{"compound": "reaction Rh(MeCp)(chd)* + O* → Rh(cyclo[C(CH2)CHCHCHCH])(chd)* + OH* on Rh(211) precovered with 7.9 O per nm²", "system": "1.78 nm² cell, chd: 1,3-cyclohexadiene", "method": "harmonic transition-state theory on RPBE//rev-vdW-DF2", "remark": "the layer rearranges into a higher form than its reference, and a lower one may exist; an adsorbate's ring lies on the surface, and has nearly left its metal; may be too fast, as any rise to the separated fragments isn't counted", "log10 k_fwd (s⁻¹ per site, unit coverages) at 200 °C": 4.6, "log10 k_fwd (s⁻¹ per site, unit coverages) at 300 °C": 6.0, "log10 k_fwd (s⁻¹ per site, unit coverages) at 400 °C": 7.1}
{"compound": "elementary step CH3CH(CH3)OH* → CH3CH(CH2)OH* + H* on PF3-covered Ru(0001) with 2.9 preadsorbed PF3 per nm²", "system": "lateral cell area: 1.02 nm²", "method": "harmonic transition-state theory on optB88-vdW//rev-vdW-DF2", "remark": "the same calculation in rev-vdW-DF2 missed its lab check on clean surfaces' barriers; may be too fast, as any rise to the separated fragments isn't counted", "log₁₀ of the forward rate constant kf (s⁻¹) at 200 °C": 5.8, "log₁₀ of the forward rate constant kf (s⁻¹) at 300 °C": 6.9, "log₁₀ of the forward rate constant kf (s⁻¹) at 400 °C": 7.6}
{"compound": "reaction Mo(PhEt)2* → Mo(PhEt)* + PhEt* on Mo(321) precovered with 9.0 NH per nm²", "system": "1.67 nm² cell, PhEt: ethylbenzene", "method": "harmonic transition-state theory on RPBE//rev-vdW-DF2", "remark": "the saddle has no imaginary mode on a rigid slab; the layer rearranges into a higher form than its reference, and a lower one may exist; the search may have missed a lower arrangement of the layer; getting through the layer probably has a higher barrier; may be too fast, as any rise to the separated fragments isn't counted; the reactant is unbound in this method, so this means little", "log₁₀ of the forward rate constant kf (s⁻¹) at 200 °C": -13.7, "log₁₀ of the forward rate constant kf (s⁻¹) at 300 °C": -9.4, "log₁₀ of the forward rate constant kf (s⁻¹) at 400 °C": -6.4}
{"compound": "reaction SiIOCH(CH2N(CH3)2)(CH3)* ⟶ SiOCH(CH2N(CH3)2)(CH3)* + I* on a NiSi(010) slab terminated by Ni and Si (cell axes ordered b < a < c)", "method": "harmonic transition-state theory on r2SCAN+rVV10//rev-vdW-DF2", "remark": "the same calculation in rev-vdW-DF2 missed its lab check on barriers", "log₁₀ of the forward rate constant kf (s⁻¹) at 200 °C": 9.4, "log₁₀ of the forward rate constant kf (s⁻¹) at 300 °C": 10.0, "log₁₀ of the forward rate constant kf (s⁻¹) at 400 °C": 10.4, "log10 of the site-normalized backward rate constant in s⁻¹ at unit coverages, 300 °C": 8.4}